First-principles data

With GW (G0W0 from PBE), we obtain for trigonal ordered Ga0.75Al0.25As [P3m1] a calculated smallest direct gap of 1.397 eV. When Ga0.75Al0.25As (alloy, F-43m) is measured, the band gap is 1.81 eV (film, 300 K, direct, reflectivity).

Calculations on trigonal C6 Nb1 Si5 [P3m1] with PET-OMat-S (machine-learned potential) yield a volume of 11.1 Å³/atom.

With optB88-vdW, we obtain for 1T''-niobium ditelluride (biaxially strained by -0.8% in the (001) plane) a calculated band gap of 0.00 eV. Experiment gives unstrained NbTe2 (C2/m) a band gap of 0 eV (a metal, no gap).

With SevenNet-0 (machine-learned potential), we obtain for cubic Ba2 O6 Sn1 Zr1 [Fm-3m] (remark: without LO-TO splitting) a top optical phonon of 726 cm-1.